Simulation summary

tetragonal Cs₂TcI₂Br₄ (I4/mmm) / r2SCAN+rVV10 / electron density-of-states effective mass: 7.0 m_e / N_c at 300 K: 4.6e+20 cm^-3 / energy of the next same-spin conduction band above the lowest conduction band: 0.00 eV / hole effective mass: 1.2 m_e / hole density-of-states effective mass: 3.1 m_e / effective density of states in the valence band at 300 K: 1.3e+20 cm^-3
monoclinic KEu(CO₃)₂ (C2/c) / r2SCAN / electron density-of-states effective mass: 11 m_e / N_c at 300 K: 8.8e+20 cm^-3 / energy of the next same-spin conduction band above the lowest conduction band: 0.00 eV / energy offset to the CBM of the other spin channel: 4.04 eV / hole effective mass: 2.4 m_e / hole density-of-states effective mass: 2.2 m_e